orthorhombic Si₂C(010) in No. 20, 3.7 Å film; BLYP; density of states N(E) averaged over approximately EF ± 0.2 eV 0.408 states/eV per atom
rhombohedral HfNbCN in No. 160; LDA; density of states N(E) averaged over approximately EF ± 0.2 eV 0.337 states/eV per atom; ⟨vF⟩ 6.575 10⁵ m/s
bcc Au(111), 3.7 Å film; LDA; density of states N(E) averaged over approximately EF ± 0.2 eV 0.387 states/eV per atom
orthorhombic TaNbAsP(010) in No. 44, 6.8 Å film; r2SCAN; density of states N(E) averaged over approximately EF ± 0.2 eV 0.506 states/eV per atom